First-principles data

HSE06+D3(BJ) predicts that an S vacancy decorated with 2 H atoms in the interfacial region of amorphous HfO2 on monolayer MoS2 (1L-MoS2 side of interface 1, defect-interface separation 1.5 Å) (remark: one site in one model; the passivant doesn't stay bonded at the defect; its depth differs with its charge; this method missed its lab check) has a (+3/+2) charge transition level above the VBM of monolayer MoS2 of 0.01 eV.

r2SCAN meta-GGA gives an O atom (bonded to 3 Ga; 2.97 Å from the defect) at an O vacancy (charge +2; the missing O was bonded to 3 Ga; nearest metals Ga at 1.9 Å, Ga at 2.6 Å, Ga at 2.8 Å, Ga at 3.0 Å and Ga at 3.0 Å) in a-Ga-Zn-O (cation ratio Ga:Zn = 5:1) (remark: such values missed their lab check; a learned potential made the glass; includes a lasting rearrangement of the glass) a C_Q(¹⁷O) of 5.05 MHz and a quadrupolar asymmetry of 0.34.

r2SCAN meta-GGA predicts that C on O's site next to C on O's site in HfO2 (space group Pca21) (charge -2, at a 3-fold site of O and a 4-fold site of O, C1 symmetry, local vibrational mode: the 2nd highest of 2, an asymmetric Hf-C-Hf stretch) (remark: may lie within the host's longitudinal optical band) has an E_kin(atom)/E_kin(mode) for the other of the two C atoms in the defect of 0.80.

PBEsol on HSE06 geometries predicts that F_C-Mg_Si in 4H-SiC (space group #186) (4H polytype, charge 0, spin 1/2, on the hexagonal site of C and the quasi-cubic site of Si, about C1 symmetry, nucleus: Si with 4 C at 1.87 to 1.90 Å, 3.11 Å from the atom with the most spin) (remark: this charge is never the stable one; the isotropic part lacks core polarization) has an isotropic hyperfine constant a(²⁹Si) of -21.4 MHz and a b(²⁹Si) (A∥ = a + 2b) of -1.14 MHz.